Calculated properties

| compound | system | functional | remark | result |
|---|---|---|---|---|
| the reaction SiH3I* → SiH2I* + H* on Si-terminated Mo3Si(110) | - | rev-vdW-DF2 | this method missed its lab check; it probably has a faster way to split; the top lies below the separated reactants or products | activation barrier relative to the adsorbed reactant 0.14 eV; transition-state level on the energy profile, with the gas-phase reactant as zero -1.59 eV |
| reaction Rh(C2H4)2(Cp)* → Rh(C2H4)(Cp)* + C2H4* on Rh(111) precovered with 5.7 NH per nm² | A = 1.57 nm² | RPBE//rev-vdW-DF2 | the reactant is unbound in this method, so this means little | activation barrier relative to the adsorbed reactant 1.53 eV |
| the reaction Al(acac)Cl* → AlCl* + acac* on Al/Ir-terminated IrAl(110) | acac: acetylacetonate | RPBE//rev-vdW-DF2 | DFT didn't follow the whole path | activation barrier relative to the adsorbed reactant 1.27 eV |
| elementary step cyclo[C(CH3)CH2CH2CH2CH2]* → cyclo[C(CH3)CH2CH2CH2CH]* + H* on the Pt(111) surface | - | rev-vdW-DF2 | this method missed its lab check | activation barrier relative to the adsorbed reactant 0.52 eV |
| loss of one H atom from adsorbed CH3CHCHCH2 to the Mo(110) surface, leaving CH2CHCHCH2* and H* | - | r2SCAN+rVV10//rev-vdW-DF2 | the same calculation in rev-vdW-DF2 missed its lab check | activation barrier relative to the adsorbed reactant 0.33 eV |
| the reaction CHCHCHCHCCHO* → CCHCHCHCCHO* + H* on Ir(211) | - | r2SCAN+rVV10//rev-vdW-DF2 | the same calculation in rev-vdW-DF2 missed its lab check | activation barrier relative to the adsorbed reactant 1.03 eV |
| reaction Ru(cymene)(chd)* → Ru(cyclo[C(C(CH3)2)CHCHC(CH3)CHCH])(chd)* + H* on Ru(0001) precovered with 10.1 H per nm² | 1.59 nm² cell, chd: 1,3-cyclohexadiene, cymene: p-cymene | rev-vdW-DF2 | this method missed its lab check on clean surfaces' barriers; the search may have missed a lower arrangement of the layer | activation barrier relative to the adsorbed reactant 0.32 eV; TS energy shift, covered minus clean surface, gas-referenced 0.49 eV |
| elementary step CH3F* + * → CH3* + F* on TaSi2(10-12) with Si termination | - | RPBE//rev-vdW-DF2 | - | activation barrier relative to the adsorbed reactant 0.85 eV; transition-state level on the energy profile, with the gas-phase reactant as zero 0.91 eV |
| dissociation of adsorbed CCCC to adsorbed CCC and C on the Si termination of PtSi(011) (cell with b < a < c) | - | r2SCAN+rVV10//rev-vdW-DF2 | the same calculation in rev-vdW-DF2 missed its lab check; the surface itself rearranges | activation barrier relative to the adsorbed reactant 3.15 eV |
| the reaction SiH2CH3* → CH3* + SiH2* on Co/Si-terminated CoSi2(110) | - | rev-vdW-DF2 | this method missed its lab check | activation barrier relative to the adsorbed reactant 1.14 eV |
| elementary step CHOH* → CH* + OH* over (Ni,Si)-terminated NiSi(010) indexed with b < a < c | - | optB88-vdW//rev-vdW-DF2 | the same calculation in rev-vdW-DF2 missed its lab check | activation barrier relative to the adsorbed reactant 0.30 eV |
| dissociation of adsorbed SiHCl2 into adsorbed SiCl2 and an adsorbed H atom on Ni-terminated δ-Ni2Si(100) (axes b < a < c) | - | optB88-vdW//rev-vdW-DF2 | the same calculation in rev-vdW-DF2 missed its lab check | activation barrier relative to the adsorbed reactant 0.27 eV |
| the reaction COH* → OH* + C* on Si-terminated C54-TiSi2(111) | - | optB88-vdW//rev-vdW-DF2 | the same calculation in rev-vdW-DF2 missed its lab check | activation barrier relative to the adsorbed reactant 0.20 eV |
| the reaction CH3CCH* → CH2CCH* + H* on Si-terminated IrSi(011) (axes b < a < c) | - | r2SCAN+rVV10//rev-vdW-DF2 | the same calculation in rev-vdW-DF2 missed its lab check | activation barrier relative to the adsorbed reactant 1.04 eV; transition-state level on the energy profile, with the gas-phase reactant as zero -1.51 eV |
| SiFCH3* dissociation to SiCH3* + F* over the hexagonal MoSi2(10-11) surface with Si termination | - | optB88-vdW//rev-vdW-DF2 | the same calculation in rev-vdW-DF2 missed its lab check | activation barrier relative to the adsorbed reactant 0.46 eV |
| splitting of adsorbed CH2CCH into adsorbed CH2CC and one hydrogen adatom on the nitrogen-terminated (10-11) plane of epsilon-phase TaN | - | RPBE//rev-vdW-DF2 | - | activation barrier relative to the adsorbed reactant 1.04 eV |
| RuCl(CO)2* dissociation to Ru(CO)2* + Cl* over the Ru/Si-terminated CsCl-type RuSi(110) slab | - | rev-vdW-DF2 | this method missed its lab check; the saddle is mainly another motion than the bond's breaking | activation barrier relative to the adsorbed reactant 0.35 eV |
| AlH(CH3)F* → AlHF* + CH3* on Al-terminated γ-TiAl(110) | - | RPBE//rev-vdW-DF2 | - | activation barrier relative to the adsorbed reactant 0.77 eV; transition-state level on the energy profile, with the gas-phase reactant as zero -0.49 eV |
| reaction Al(C2H5)(acac)* → Al(C2H5)* + acac* on Al-terminated RuAl(100) | acac: acetylacetonate | RPBE//rev-vdW-DF2 | only an estimate, as no saddle converged; the top lies below the separated reactants or products | activation barrier relative to the adsorbed reactant 1.56 eV |
| the reaction Mo((CH3)3CNH)(NH2)* → Mo((CH3)3CNH2)(NH)* on Mo/N-terminated β-Mo2N(001) | - | r2SCAN+rVV10//rev-vdW-DF2 | the same calculation in rev-vdW-DF2 missed its lab check; the program warned about an electronic state | activation barrier relative to the adsorbed reactant 2.17 eV |
| elementary step SiH2Cl* + * → SiHCl* + H* on NbSi2(10-12) with Si termination | - | rev-vdW-DF2 | this method missed its lab check | activation barrier relative to the adsorbed reactant 0.13 eV |
| loss of one F atom from adsorbed CF2C(O)CHC(CF2)O to the Cu(111) surface, leaving CF2C(O)CHC(CF)O* and F* | - | rev-vdW-DF2 | this method missed its lab check | activation barrier relative to the adsorbed reactant 0.98 eV |
| loss of one H atom from adsorbed CH2NC(CH3)NC to the Ni(111) surface, leaving CHNC(CH3)NC* and H* | - | optB88-vdW//rev-vdW-DF2 | the same calculation in rev-vdW-DF2 missed its lab check | activation barrier relative to the adsorbed reactant 0.62 eV |
| the reaction Ta(CH3C(CH2)CH3)F4* → TaF4* + CH3C(CH2)CH3* on Al-terminated Al3Ta(110) | - | r2SCAN+rVV10//rev-vdW-DF2 | the same calculation in rev-vdW-DF2 missed its lab check; the barrier may be too low, as DFT didn't follow the whole path | activation barrier relative to the adsorbed reactant 1.02 eV |